When the (001) face of Ni4Au2Si7 [C2/m, #12] (film thickness 22.4 Å) is calculated with HSE06 hybrid DFT, the work function is 4.97 eV.
When the (010) face of WRu6Al5 [Cmmm, #65] (film thickness 6.3 Å) is calculated with MGGAC, the work function is 4.77 eV.
We ran DFT (PBEsol) on the (100) face of SrAu5Ga [I-4m2, #119] (film thickness 3.6 Å) and found that its work function is 4.99 eV.
We ran r2SCAN meta-GGA on the (010) face of MgRh2Zn3 [P21/m, #11] (film thickness 6.0 Å) and found that its work function is 4.46 eV.